MACE-MPA-0 (machine-learned potential) gives neutral antisite silicon on the cobalt sublattice (Si(Co)) (next to 6 Co, 1 Ge and 6 Si) in Co4GeSi3 [R3] (32-atom simulation cell, with respect to the elemental phases) a defect formation energy of 2.9 eV. LDA predicts that a neutral vacancy on the platinum sublattice (V(Pt)) in Al3CuPt [P3m1] (30-atom simulation cell, with respect to the elemental phases) (remark: doubtful: it includes the strain energy of another functional's geometry) has a defect formation energy of 3.5 eV. SevenNet-l3i5 (machine-learned potential) predicts that a neutral vacancy on the magnesium sublattice (V(Mg)) (site 2 of 2) in Zn3MgO4 [P3m1] (48-atom simulation cell, with respect to the elemental phases) has a defect formation energy of 7.8 eV. GGA-PBE predicts that a neutral vacancy on the arsenic sublattice (V(As)) in Ga2AsSb [P3m1] (36-atom simulation cell, with respect to the elemental phases) has a defect formation energy of 2.3 eV. PBE+D3(BJ) predicts that the neutral hydrogen interstitial (H(i)) in Ga3InTe2S2 [P3m1] (32-atom simulation cell, with respect to the elemental phases) has a defect formation energy of 1.1 eV. PBE+D3(BJ) predicts that a neutral vacancy on the selenium sublattice (V(Se)) (site 1 of 3) in Hf2Se3Te [P21/m] (24-atom simulation cell, with respect to the elemental phases) has a defect formation energy of 3.9 eV. r²SCAN predicts that a neutral Sn vacancy in SnSi4C5 [R3m] (40-atom cell, from the pure elements) (remark: doubtful: it includes the strain energy of another functional's geometry) has a defect formation energy of 4.1 eV. GGA-PBE gives a neutral N vacancy (site 2 of 2) in Sc2GaN3 [Immm] (30-atom cell, from the pure elements) a defect formation energy of 2.7 eV.